Computed values

Compound, Symmetry, System, Method, Remark, Result
NbCo3, P63/mmc, "(0001) surface, 4.1 Å film", GGA-PBEsol, -, density of states within about 0.2 eV of the Fermi energy 1.972 states/eV per atom
Al2RhRu, -, "(110) surface slab, thickness ~10 Å, Si replacing the outermost Al atoms", GGA-PBEsol, -, density of states within about 0.2 eV of the Fermi energy 0.456 states/eV per atom
AgAl, "P-6m2, hexagonal", -, GGA-PBEsol, -, density of states within about 0.2 eV of the Fermi energy 0.258 states/eV per atom; ⟨vF⟩ 9.831 10⁵ m/s
GaAlBi2, P3m1, -, PBE+D3, doubtful, density of states within about 0.2 eV of the Fermi energy 0.036 states/eV per atom